First-principles data

| Compound | Symmetry | System | Theory | Volume [Å³/atom] |
|---|---|---|---|---|
| Ga3ZnCo3 | P63/mmc | - | r2SCAN | 12.9 |
| SnGaBi2Te6 | C2/m | - | r2SCAN+rVV10 | 33.5 |
| CoMn3Ce2B12 | Pmm2 | - | r2SCAN | 9.1 |
| V2LaSb3O14 | R-3m | ISPIN = 1 | r2SCAN+U | 13.1 |
| NiFeSi4 | P4/mmm | - | r2SCAN | 12.7 |
| Fe4SrC3 | P4/mmm | - | PBEsol | 11.0 |
| Ga3Se4 | C2/m | - | r2SCAN+rVV10 | 26.1 |
| Ta4NiH5 | I-4m2 | - | r2SCAN | 9.5 |
| MoBa2N2 | P63/m | - | r2SCAN | 23.2 |
| YGdBaSiTe2 | P3m1 | - | r2SCAN | 32.4 |
| AgMoPO4F2 | P21/c | - | r2SCAN+rVV10 | 12.6 |
| Fe4C | I4/mmm | - | r2SCAN | 10.7 |